DFT results

HfTiRh2 in I4/mmm, (112) surface by r2SCAN → work function 4.08 eV
TiAl2Si in P42/mmc, (112) surface by r2SCAN → work function 4.22 eV
AgAu$_2$ in #164, (10$\bar{1}$0) face by r2SCAN → work function 4.81 eV
PrRu2Si2 in Fddd, (101) surface by r2SCAN → work function 4.03 eV